Calculated properties

Q: What does PET-OMAD-S (machine-learned potential) give for BaSiTe3 (P-1)?
A: The Hill shear modulus is 8.36 GPa, the modulus of elasticity (Hill average) is 21.18 GPa, the VRH Poisson's ratio is 0.268, the longitudinal sound velocity vl (polycrystalline) is 2.246 km s⁻¹, the polycrystalline transverse sound velocity is 1.265 km s⁻¹ and the elastic-constant Debye temperature TD is 128.3 K.

Q: What does HSE06 give for Y2ScAg3S6 (P31m)?
A: The Hill shear modulus is 21.06 GPa, the modulus of elasticity (Hill average) is 56.94 GPa, the mixing enthalpy with respect to P3m1 YAgS₂ and P3m1 ScAgS₂ is 7.128 meV atom⁻¹, the VRH Poisson's ratio is 0.352, the longitudinal sound velocity vl (polycrystalline) is 4.516 km s⁻¹ and the polycrystalline transverse sound velocity is 2.161 km s⁻¹.

Task: estimate the rev-vdW-DF2 result for Se (C2/c).
Answer: Hill shear modulus 5.94 GPa, modulus of elasticity (Hill average) 15.12 GPa and VRH Poisson's ratio 0.272
As measured, Se (amorphous) has a shear modulus of 3.69 GPa (derived from measured elastic constants), a Young's modulus of 10 GPa and a Poisson's ratio of 0.322 (293 K).

Q: What does MACE-MPA-0 (machine-learned potential) give for Ga₂AlAsTeS₂ (Cm, No. 8)?
A: The Hill shear modulus is 22.95 GPa, the modulus of elasticity (Hill average) is 59.20 GPa, the highest Γ-point phonon frequency of the simulation cell is 348.1 1/cm, the mixing enthalpy with respect to Cm Ga₂AlAsTe₃ and Cm Ga₂AlAsS₃ is 25.03 meV atom⁻¹, the VRH Poisson's ratio is 0.290 and the longitudinal sound velocity vl (polycrystalline) is 4.339 km s⁻¹.

Q: What does PBEsol give for ordered PbS₀.₈Se₀.₂ (I4/m, No. 87)?
A: The Hill shear modulus is 32.07 GPa, the modulus of elasticity (Hill average) is 81.39 GPa, the elastic stiffness constant C11 is 129.0 GPa, the elastic stiffness constant C12 is 31.70 GPa and the elastic stiffness constant C13 is 15.02 GPa.

Task: estimate the PET-OMAD-S+D3(BJ) (machine-learned potential) result for InAl₄As₄Sb (R3m, No. 160).
Answer: Hill shear modulus 29.98 GPa, modulus of elasticity (Hill average) 77.83 GPa, elastic stiffness constant C11 108.7 GPa, elastic stiffness constant C12 43.65 GPa, elastic stiffness constant C13 37.45 GPa and elastic stiffness constant C33 123.4 GPa

Q: What does PET-OMat-S (machine-learned potential) give for Ti₃Nb₂Al₂ (R-3m, No. 166)?
A: The Hill shear modulus is 49.96 GPa, the modulus of elasticity (Hill average) is 131.9 GPa, the elastic stiffness constant C11 is 196.6 GPa, the elastic stiffness constant C12 is 100.8 GPa, the elastic stiffness constant C13 is 69.61 GPa and the elastic stiffness constant C33 is 223.9 GPa.

Q: What does PET-MAD-S 1.6 (machine-learned potential) give for Mo₂HfTaC₂N₂ (C2/m, No. 12)?
A: The Hill shear modulus is 136.4 GPa, the modulus of elasticity (Hill average) is 351.0 GPa, the highest Γ-point phonon frequency of the simulation cell is 663.8 1/cm, the VRH Poisson's ratio is 0.287, the longitudinal sound velocity vl (polycrystalline) is 6.277 km s⁻¹ and the polycrystalline transverse sound velocity is 3.433 km s⁻¹.

Task: estimate the PBEsol result for Cd₅Zn₃S₃Se₅ (P3m1, No. 156).
Answer: Hill shear modulus 18.47 GPa, modulus of elasticity (Hill average) 50.03 GPa, elastic stiffness constant C11 78.05 GPa and elastic stiffness constant C12 44.13 GPa

Q: What does GAM give for RaSr₃S₄ (Cmmm, No. 65)?
A: The Hill shear modulus is 28.42 GPa, the modulus of elasticity (Hill average) is 70.13 GPa and the VRH Poisson's ratio is 0.234.

Q: What does EAM (force field) give for Ag₂CuAl₂ (R3m, No. 160)?
A: The Hill shear modulus is 33.59 GPa, the modulus of elasticity (Hill average) is 91.03 GPa, the elastic stiffness constant C11 is 163.0 GPa, the elastic stiffness constant C12 is 85.47 GPa, the elastic stiffness constant C13 is 73.52 GPa and the elastic stiffness constant C33 is 153.4 GPa.

Q: What does PET-OMAD-S (machine-learned potential) give for Pd₃Pt₂Ag₃ (Amm2, No. 38)?
A: The Hill shear modulus is 55.51 GPa, the modulus of elasticity (Hill average) is 150.4 GPa, the highest Γ-point phonon frequency of the simulation cell is 204.3 1/cm, the mixing enthalpy with respect to Amm2 Pt₅Ag₃ and Amm2 Pd₅Ag₃ is -18.83 meV atom⁻¹, the VRH Poisson's ratio is 0.354 and the longitudinal sound velocity vl (polycrystalline) is 4.195 km s⁻¹.

Q: What does PET-MAD-S 1.6 (machine-learned potential) give for Sr₂Ag₂ZrS₅ (C2/m, No. 12)?
A: The Hill shear modulus is 29.96 GPa, the modulus of elasticity (Hill average) is 77.95 GPa, the VRH Poisson's ratio is 0.301, the longitudinal sound velocity vl (polycrystalline) is 4.719 km s⁻¹, the polycrystalline transverse sound velocity is 2.518 km s⁻¹ and the elastic-constant Debye temperature TD is 296.3 K.

Task: estimate the SevenNet-0 (machine-learned potential) result for Zr4AsSeS4 (Cm).
Answer: Hill shear modulus 27.10 GPa, modulus of elasticity (Hill average) 70.29 GPa, highest Γ-point phonon frequency of the simulation cell 303.5 1/cm, mixing enthalpy with respect to C2/m Zr₄AsSe₅ and C2/m Zr₄AsS₅ -3.928 meV atom⁻¹, VRH Poisson's ratio 0.297 and longitudinal sound velocity vl (polycrystalline) 4.417 km s⁻¹

Q: What does SevenNet-0 (machine-learned potential) give for RhCoRu₂Ni₂ (Cm, No. 8)?
A: The Hill shear modulus is 52.46 GPa, the modulus of elasticity (Hill average) is 146.5 GPa, the highest Γ-point phonon frequency of the simulation cell is 251.7 1/cm, the mixing enthalpy with respect to Amm2 RhCo₃Ni₂ and Amm2 RhRu₃Ni₂ is 7.219 meV atom⁻¹, the VRH Poisson's ratio is 0.396 and the longitudinal sound velocity vl (polycrystalline) is 5.348 km s⁻¹.

Task: estimate the PET-MAD-S 1.6 (machine-learned potential) result for Mg₄CuZn (I422, No. 97).
Answer: Hill shear modulus 25.16 GPa, modulus of elasticity (Hill average) 65.11 GPa, elastic stiffness constant C11 69.69 GPa, elastic stiffness constant C12 52.27 GPa, elastic stiffness constant C13 34.27 GPa and elastic stiffness constant C33 93.23 GPa

Task: estimate the PET-MAD-S 1.6 (machine-learned potential) result for Cs₄N₆BrCl (Cmmm, No. 65).
Answer: Hill shear modulus 9.20 GPa, modulus of elasticity (Hill average) 23.34 GPa, highest Γ-point phonon frequency of the simulation cell 2119 1/cm, mixing enthalpy with respect to P4/mbm Cs₂N₃Br and P4/mbm Cs₂N₃Cl 1.417 meV atom⁻¹, VRH Poisson's ratio 0.269 and longitudinal sound velocity vl (polycrystalline) 2.786 km s⁻¹

Q: What does PET-OMat-S (machine-learned potential) give for BaCa₃Sr₄Cd₈ (R3m, No. 160)?
A: The Hill shear modulus is 7.19 GPa, the modulus of elasticity (Hill average) is 19.10 GPa, the elastic stiffness constant C11 is 34.82 GPa, the elastic stiffness constant C12 is 19.48 GPa, the elastic stiffness constant C13 is 13.77 GPa and the elastic stiffness constant C33 is 17.82 GPa.

Q: What does SevenNet-0 (machine-learned potential) give for BaSr₂RhO₅ (Immm, No. 71)?
A: The Hill shear modulus is 40.97 GPa, the modulus of elasticity (Hill average) is 108.1 GPa, the VRH Poisson's ratio is 0.319, the longitudinal sound velocity vl (polycrystalline) is 5.142 km s⁻¹, the polycrystalline transverse sound velocity is 2.651 km s⁻¹ and the elastic-constant Debye temperature TD is 353.1 K.

Task: estimate the PET-MAD-S 1.6 (machine-learned potential) result for ordered Cs₀.₂Rb₀.₈F (C2/m, No. 12).
Answer: Hill shear modulus 11.85 GPa, modulus of elasticity (Hill average) 31.27 GPa, VRH Poisson's ratio 0.319, longitudinal sound velocity vl (polycrystalline) 3.309 km s⁻¹, polycrystalline transverse sound velocity 1.705 km s⁻¹ and elastic-constant Debye temperature TD 199.3 K

Q: What does PBEsol give for Cu₂HfS₃ (C2/m, No. 12)?
A: The Hill shear modulus is 26.22 GPa, the modulus of elasticity (Hill average) is 69.01 GPa, the VRH Poisson's ratio is 0.316, the longitudinal sound velocity vl (polycrystalline) is 3.948 km s⁻¹ and the polycrystalline transverse sound velocity is 2.048 km s⁻¹.

Task: estimate the MACE-MPA-0 (machine-learned potential) result for ordered Mg₀.₂Cd₀.₈S (R3m, No. 160).
Answer: Hill shear modulus 14.83 GPa, modulus of elasticity (Hill average) 40.64 GPa, elastic stiffness constant C11 79.02 GPa, elastic stiffness constant C12 41.85 GPa, elastic stiffness constant C13 35.55 GPa and elastic stiffness constant C33 84.67 GPa

Q: What does SevenNet-l3i5 (machine-learned potential) give for Co₅BSi₂ (I4/mcm, No. 140) (remark: doubtful: the cell is unstable against strain in DFT)?
A: The Hill shear modulus is 84.60 GPa, the modulus of elasticity (Hill average) is 225.9 GPa, the elastic stiffness constant C11 is 372.6 GPa, the elastic stiffness constant C12 is 159.4 GPa, the elastic stiffness constant C13 is 149.9 GPa and the elastic stiffness constant C33 is 388.7 GPa.

Task: estimate the optB88-vdW result for CsSrSb (P4/nmm, No. 129).
Answer: Hill shear modulus 7.11 GPa, modulus of elasticity (Hill average) 18.66 GPa, elastic stiffness constant C11 30.64 GPa, elastic stiffness constant C12 6.31 GPa, elastic stiffness constant C13 11.82 GPa and elastic stiffness constant C33 27.60 GPa

Task: estimate the PET-OMAD-S (machine-learned potential) result for LiCuAg₂Cl₄ (I-42m, No. 121).
Answer: Hill shear modulus 2.90 GPa, modulus of elasticity (Hill average) 8.45 GPa, elastic stiffness constant C11 35.77 GPa, elastic stiffness constant C12 31.68 GPa, elastic stiffness constant C13 36.29 GPa and elastic stiffness constant C33 47.37 GPa

Q: What does MACE-MPA-0 (machine-learned potential) give for NiPd₅Sn₈ (P1, No. 1)?
A: The Hill shear modulus is 29.86 GPa, the modulus of elasticity (Hill average) is 80.37 GPa, the highest Γ-point phonon frequency of the simulation cell is 187.9 1/cm, the mixing enthalpy with respect to C2/m Ni₃Sn₄ and C2/m Pd₃Sn₄ is 4.639 meV atom⁻¹, the VRH Poisson's ratio is 0.346 and the longitudinal sound velocity vl (polycrystalline) is 3.794 km s⁻¹.

Q: What does EAM (force field) give for inverse Heusler Fe₂CoAl?
A: The Hill shear modulus is 70.70 GPa, the modulus of elasticity (Hill average) is 183.2 GPa, the elastic stiffness constant C11 is 209.4 GPa, the elastic stiffness constant C12 is 119.1 GPa, the elastic stiffness constant C44 is 95.52 GPa and the VRH Poisson's ratio is 0.295.

Q: What does MACE-MPA-0 (machine-learned potential) give for Ti3NbCo2 (P4/mmm)?
A: The Hill shear modulus is 27.99 GPa, the modulus of elasticity (Hill average) is 79.22 GPa, the elastic stiffness constant C11 is 186.2 GPa, the elastic stiffness constant C12 is 152.0 GPa, the elastic stiffness constant C13 is 136.7 GPa and the elastic stiffness constant C33 is 181.9 GPa.

Task: estimate the MACE-MPA-0 (machine-learned potential) result for Ca₃Ag₇Zn₂ (R-3m, No. 166).
Answer: Hill shear modulus 18.65 GPa, modulus of elasticity (Hill average) 49.72 GPa, VRH Poisson's ratio 0.333, longitudinal sound velocity vl (polycrystalline) 3.401 km s⁻¹, polycrystalline transverse sound velocity 1.702 km s⁻¹ and elastic-constant Debye temperature TD 204.1 K

Q: What does PET-OMat-S+D3(BJ) (machine-learned potential) give for CaMgF₄ (I4₁md, No. 109)?
A: The Hill shear modulus is 22.92 GPa, the modulus of elasticity (Hill average) is 62.63 GPa, the mixing enthalpy with respect to P42/mnm MgF₂ and P42/mnm CaF₂ is 33.67 meV atom⁻¹, the VRH Poisson's ratio is 0.366, the longitudinal sound velocity vl (polycrystalline) is 6.140 km s⁻¹ and the polycrystalline transverse sound velocity is 2.824 km s⁻¹.

Task: estimate the rVV10 result for BiSeCl (bismuth selenochloride) (P2₁/m, No. 11).
Answer: Hill shear modulus 12.02 GPa, modulus of elasticity (Hill average) 31.08 GPa and VRH Poisson's ratio 0.293

Q: What does MACE-MPA-0 (machine-learned potential) give for Ti₂RhSi₂ (P4/mbm, No. 127)?
A: The Hill shear modulus is 82.28 GPa, the modulus of elasticity (Hill average) is 209.6 GPa, the elastic stiffness constant C11 is 252.3 GPa, the elastic stiffness constant C12 is 101.0 GPa, the elastic stiffness constant C13 is 118.9 GPa and the elastic stiffness constant C33 is 209.1 GPa.